Simulation summary

We ran DFT-PBEsol on the band of the umbrella of CH3 bonded to Si (3 modes per cell) at the reacting site after the step O-H* + SiMe3(NMe2) → O-SiMe3* + HNMe2 on OH-terminated monoclinic ZrO2(001) (7.5 bridging OH nm⁻²) (1.1 nm² supercell) (remark: not checked against measurements; the product may have lower forms; rough, from few k-points) and found that its I_IR per cell (in-plane, x + y) is 110 km/mol.

We ran rev-vdW-DF2 on the band of the bend of OH bonded to Si (mixed with the Si-O stretch of OH bonded to Si; motion of the slab's own bonds; one mode per cell) at the reacting site before the step O-H* + Ru(EtCp)(dmpd) → O-Ru(dmpd)* + EtCpH (dmpd = 2,4-dimethylpentadienyl) on α-cristobalite SiO2(101) with 4.9 single silanols per nm² (1.6 nm² cell) (remark: not checked against measurements) and found that its infrared band strength per cell for out-of-plane polarisation is 11 km/mol.

When the band of the Hf-Cl stretch of Cl bonded to Hf (one mode per cell) at the reacting site after the step HfCl4 → HfCl3* + Cl* on W(110), with half a layer of O in threefold hollows (2×1) (1.1 nm² cell) is calculated with DFT-PBEsol (remark: not checked against measurements; the product may have lower forms), the infrared band strength per cell for out-of-plane polarisation is 44 km/mol.

When the band of the bend of OH bonded to two Zn (one mode per cell) at the reacting site before the step O-H* + AlMe3 → O-AlMe2* + CH4 on InGaZnO4 (amorphous, surface OH: 6.9 nm⁻²) (1.2 nm² supercell) is calculated with DFT-PBEsol (remark: not checked against measurements; one small patch, and a learned potential made the glass; rough, from few k-points), the I_IR per cell (in-plane, x + y) is 150 km/mol.

We ran rev-vdW-DF2 on the band of the symmetric Mo-O stretch of O bonded to Hf and Mo (one mode per cell) at the reacting site before the step O-MoO2Cl* + H2O → O-MoO2(OH)* + HCl (earlier: MoO2Cl2 binds at O-H and loses Cl as HCl) on hydroxylated monoclinic HfO2(-111) with terminal and bridging OH densities of 2.3 and 2.3 nm⁻² respectively (1.3 nm² supercell) (remark: not checked against measurements) and found that its infrared band strength per cell for out-of-plane polarisation is 52 km/mol.

When the band of the symmetric C-H stretch of CH3 bonded to N (one mode per cell) at the reacting site after the step NMe2* → NMe* + CH3* (earlier: NMe2 is adsorbed alone) on bare Mo(110) (1.1 nm² cell) is calculated with r2SCAN+rVV10 (remark: not checked against measurements; the product may have lower forms), the infrared band strength per cell for out-of-plane polarisation is 22 km/mol.

When the band of the As-H stretch of AsH2 bonded to Ge (2 modes per cell) at the reacting site after the step AsH3(g) → AsH2* + H* (at the two atoms of one dimer (bare Ge and bare Ge)) on clean Si(001)-2×1, with its top two layers of Ge (2.4 nm² supercell) is calculated with DFT-PBEsol (remark: not checked against measurements; the product may have lower forms; rough, from few k-points), the I_IR per cell (in-plane, x + y) is 67 km/mol.

When the band of the rock of CH3 bonded to Si (mixed with the bend of OH bonded to two Al; the 2nd highest in wavenumber of 3 such; 2 modes per cell) at the reacting site after the step O-H* + O-SiMe2(NMe2)* → (O)2SiMe2* + HNMe2 (earlier: SiMe2(NMe2)2 binds at O-H and loses NMe2 as HNMe2) on hydroxylated α-Al2O3(0001) slab bearing 15.3 bridging OH per square nanometer of surface (1.4 nm² supercell) is calculated with r2SCAN+rVV10 (remark: not checked against measurements; the product may have lower forms), the infrared band strength per cell for out-of-plane polarisation is 8.5 km/mol.

When the band of the symmetric N-C stretch of CH3 bonded to N (one mode per cell) at the reacting site after the step SiMe3(NMe2) → SiMe3* + NMe2* on clean β-Ga2O3(010) surface (1.4 nm² supercell) is calculated with DFT-PBEsol (remark: not checked against measurements; the product may have lower forms), the infrared band strength per cell for out-of-plane polarisation is 27 km/mol.

We ran r2SCAN+rVV10 on the band of the skeletal bend at Ru bonded to C and 9 Ru (mixed with the skeletal bend at CH2 bonded to C and three Ru; antisymmetric Ru-C stretch of CH2 bonded to C and three Ru; 2 modes per cell) at the reacting site after the step ZnEt* → Zn* + Et* (earlier: ZnEt2 dissociates at its bond to Et) on Ru(0001) with no preadsorbed species (1.0 nm² supercell) (remark: not checked against measurements; the product may have lower forms) and found that its infrared band strength per cell for out-of-plane polarisation is 0.0 km/mol.

We ran r2SCAN+rVV10 on the band of the bend of OH bonded to Ga (mixed with the rock of CH3 bonded to Si; the lower in wavenumber of 2 such; 2 modes per cell) at the reacting site after the step O-H* + SiMe3(NMe2) → O-SiMe3* + HNMe2 on GaAs(110) with OH and H coadsorbed one per site on all first-layer Ga and As atoms respectively (1.4 nm² supercell) (remark: not checked against measurements; the product may have lower forms) and found that its infrared band strength per cell for out-of-plane polarisation is 5.4 km/mol.

When the band of the wag of NH2 bonded to Hf and Si (mixed with the twist of NH2 bonded to Hf and Si; the highest in wavenumber of 3 such; one mode per cell) at the reacting site after the step N-H* + HfCl4 → N-HfCl3* + HCl on β-Si3N4(0001) functionalized with NH2 at 6.0/nm² and NH at 6.0/nm² (1.5 nm² supercell) is calculated with DFT-PBEsol (remark: not checked against measurements; the product may have lower forms), the infrared band strength per cell for out-of-plane polarisation is 50 km/mol.

When the band of the Mo-Cl stretch of Cl bonded to Mo (one mode per cell) at the reacting site after the step MoO2Cl2 → MoO2Cl* + Cl* on bare Rh(111) (1.0 nm² cell) is calculated with DFT-PBEsol (remark: not checked against measurements; the product may have lower forms), the infrared band strength per cell for out-of-plane polarisation is 37 km/mol.

We ran r2SCAN+rVV10 on the band of the symmetric C-H stretch of CH2 bonded to C and N (the higher in wavenumber of 2 such; 2 modes per cell) at the reacting site after the step Hf(NEtMe)4 → Hf(NEtMe)3* + NEtMe* on Ge(100)-p(2×2) (clean, buckled dimers) (1.3 nm² supercell) (remark: not checked against measurements; the product may have lower forms) and found that its infrared band strength per cell for out-of-plane polarisation is 11 km/mol.

When the band of the Hf-Cl stretch of Cl bonded to Hf (one mode per cell) at the reacting site after the step HfCl4 → HfCl3* + Cl* on bare rutile SnO2(110) (1.3 nm² cell) is calculated with r2SCAN+rVV10 (remark: not checked against measurements; the product may have lower forms), the infrared band strength per cell for out-of-plane polarisation is 33 km/mol.

We ran DFT-PBEsol on the band of the S-H stretch of hydrogen-bonded SH2 bonded to Zn (the higher in wavenumber of 2 such; one mode per cell) at the reacting site after the step S-H* + MoO2Cl2 → S-MoO2Cl* + HCl on one-third dissociated H2S monolayer on zinc-blende ZnS(110) (one molecule per surface Zn, fragments SH and H) (1.2 nm² supercell) (remark: not checked against measurements; the product may have lower forms) and found that its infrared band strength per cell for out-of-plane polarisation is 29 km/mol.

We ran DFT-PBEsol on the band of the Al-O stretch of OH bonded to Al (mixed with the bend of OH bonded to Al; 3 modes per cell) at the reacting site before the step O-H* + SiMe3(NMe2) → O-SiMe3* + HNMe2 on AlN(10-10), with one OH on each top Al and one H on each top N (0.9 nm² cell) (remark: not checked against measurements; rough, from few k-points) and found that its I_IR per cell (in-plane, x + y) is 180 km/mol.

When the band of the O-H stretch of OH bonded to three Y (one mode per cell) at the reacting site after the step O-H* + MoO2Cl2 → O-MoO2Cl* + HCl on hydroxylated bixbyite Y2O3(111) slab carrying 3.1 bridge-bonded OH per nm² (1.9 nm² supercell) is calculated with DFT-PBEsol (remark: not checked against measurements; the product may have lower forms; rough, from few k-points), the I_IR per cell (in-plane, x + y) is 16 km/mol.

When the band of the Zn-O stretch of OH bonded to Zn (4 modes per cell) on hydroxylated (10-10) surface of wurtzite ZnO (3.0 terminal OH/nm², 3.0 bridging OH/nm², 3.0 H2O/nm²) (1.3 nm² supercell) is calculated with DFT-PBEsol (remark: not checked against measurements; rough, from few k-points), the I_IR per cell (in-plane, x + y) is 210 km/mol.